With rev-vdW-DF2, we obtain for a single iridium atom substituted into the rhodium lattice 5.2 Å beneath the (110) face an Ir height above the topmost atoms of the clean surface of -5.22 Å, a distance of Ir from the ideal lattice position of 0.01 Å, a closest iridium–rhodium contact distance of 2.64 Å, a q_Bader(Ir) of -0.10 e and a maximum host-atom displacement of 0.01 Å.

With rev-vdW-DF2, we obtain for Ir in place of one Si atom 1.9 Å below the Si-terminated TaSi2(10-12) surface an Ir height above the topmost atoms of the clean surface of -1.85 Å, a distance of Ir from the ideal lattice position of 0.10 Å, a closest iridium–silicon contact distance of 2.52 Å, a closest iridium–tantalum contact distance of 2.62 Å, a q_Bader(Ir) of -1.30 e and a maximum host-atom displacement of 0.17 Å.